With LDA, we obtain for a (101) slab of CaSc₄Zn₅ (P4/mmm, no. 123) (d_slab = 9.9 Å) a density of states within about 0.2 eV of the Fermi energy of 1.089 states/eV per atom.
With HSE, we obtain for CaHf₂Ir₂ (I4/mmm, no. 139) a density of states within about 0.2 eV of the Fermi energy of 0.545 states/eV per atom.
Calculations on VIr₂Zn (P4/mmm, no. 123) with rev-vdW-DF2 yield a density of states within about 0.2 eV of the Fermi energy of 0.770 states/eV per atom and an average v_F of 4.877 10⁵ m/s.
With GGA-PBEsol, we obtain for a slab cut parallel to the (110) plane of Sr₂Ni₃ (thickness ≈ 9 Å) a density of states within about 0.2 eV of the Fermi energy of 0.997 states/eV per atom.